Simulation summary

- tetragonal barium aluminum hafnium oxide (BaAl2HfO6) (P4/mmm): LAK atomic volume 10.6 Å^3/atom
- cubic intermetallic CaZrIrAl (F-43m): HSEsol computed smallest valence-to-conduction band gap at the same k-point 1.922 eV, direction-averaged hole mass mh (harmonic mean) 0.663 mₑ